Calculated properties

* ZnZr2N (space group R-3m, #166): PET-MAD-S 1.6 (machine-learned potential) bulk modulus 112 GPa
* InGe (space group Fd-3m, #227): r2SCAN (remark: doubtful) mean Fermi velocity 10.78 10⁵ m/s
* OsTeSe (space group Pmn21): r2SCAN computed band gap 0.82 eV
* Al2CuIr (space group P-6m2, #187), keeping the NiCuAl2 lattice: r2SCAN resistivity at 300 K 12.1 μΩ cm
* Ac4N2O2BrCl (space group C222, #21): PBEsol mean electron effective mass 0.34 electron masses
* HfPt2S6 (space group R-3): vdW-DF3-opt2 volume 20.0 Å³ per atom
* Ca3BSbO3 (space group P63/mmc, #194): PBEsol elastic constant C13 28.64 GPa, elastic constant C33 103.1 GPa, elastic constant C44 35.44 GPa, Poisson's ratio (Hill average) 0.227, longitudinal speed of sound in a polycrystal 5.940 km/s, transverse speed of sound in a polycrystal 3.530 km/s
* Pb2SrTe3 (space group P-3m1, #164): PET-OMAD-S (machine-learned potential) lowest optical phonon at the zone centre (negative if imaginary) 46.38 cm⁻¹
* Hf2La2O7 (space group C2/m, #12): MACE-MPA-0+D3(BJ) (machine-learned potential) lowest optical phonon at the zone centre (negative if imaginary) 67.20 cm⁻¹
* GaAl3Ta4B4 (space group Cm, #8): r2SCAN density of states within about 0.4 eV of the Fermi level 0.322 states/eV per atom, highest zone-centre vibration of the computed cell 803.7 cm⁻¹, energy of mixing from TaAlB and TaGaB in the Cmcm structure -0.298 meV/atom
* CoIrBaB2 (space group I-4m2, #119): HSEsol computed band gap 0.00 eV
* Sn2FeMn (space group Fm-3m, #225): PBEsol formation energy 0.28 eV per atom
* CdZnBa4 (space group Cmmm, #65): PET-OMat-S (machine-learned potential) volume 45.8 Å³ per atom
* BiY6O12 (space group R-3, #148), -2.4% [0001] uniaxial strain: r2SCAN lowest optical phonon at the zone centre (negative if imaginary) 126.8 cm⁻¹
* Mn4TiSc (space group F-43m, #216), biaxial ε∥ = -3%, (111) plane: PET-OMat-S (machine-learned potential) volume 13.0 Å³ per atom
* Mg2Zn4Se5Te (space group P3): r2SCAN+SOC hole mass (harmonic mean over directions) 0.361 m_e
* WC-type NbN (space group P-6m2, #187), -2% [11-20] uniaxial strain: AM05 (remark: without LO-TO splitting) highest zone-center phonon frequency 555 cm⁻¹
* Pt2Se3Te (space group P3m1, #156), under 0.5 GPa pressure: r2SCAN+D3(BJ) lowest optical phonon at the zone centre (negative if imaginary) 36.83 cm⁻¹
* Au3Y2Ca (space group P4/mmm, #123): HSE06 volume 23.6 Å³ per atom
* PtK2Te2 (space group Immm, #71): CAM-B3LYP computed smallest direct gap 5.034 eV
* Al2RbCsS4 (space group C2, #5): r2SCAN mean electron effective mass 0.35 electron masses
* Ni6In5Sn (space group R32), +1.5% shear strain between [0001] and [1-100]: r2SCAN density of states within about 0.4 eV of the Fermi level 0.507 states/eV per atom, energy relative to the unstrained cell 0.582 meV/atom, shear stress 0.714 GPa
* BeZnCd2S4 (space group P-42m): PBEsol static dielectric constant 9.3
* CdMgTe2 (space group P-4m2, #115): PBEsol volume 33.8 Å³ per atom
* Co4Cu3Ge2 (space group P-3m1, #164): PBEsol density of states within about 0.2 eV of the Fermi level 0.811 states/eV per atom, spin polarisation near the Fermi level -48.96 %, largest spin moment on one atom 0.800 μB
* AlNbO4 (space group I41md): PBEsol volume 10.3 Å³ per atom
* Al5P3BiSb (space group R3m, #160), shear strain of +3.6% between the [1-100] and [0001] directions: HSE06 (remark: doubtful) computed band gap 0.25 eV
* PbSnZnBeP4 (space group I-4, #82): HSE06 computed smallest direct gap 1.068 eV, hole mass (harmonic mean over directions) 0.191 m_e
* InSr2SbO6 (space group C2/m, #12): optB88-vdW formation energy -2.48 eV per atom
* CuGeBi (space group P3m1): PBEsol volume 20.8 Å³ per atom
* YbHgSn (space group P63mc), +2% biaxial strain in the (0001) plane: PBEsol energy relative to the unstrained cell 8.100 meV/atom, mean in-plane stress, positive in tension 2.533 GPa
* YBi3O4Se2 (space group Amm2), +0.5% biaxial strain in the (001) plane: HSE06 computed band gap 2.07 eV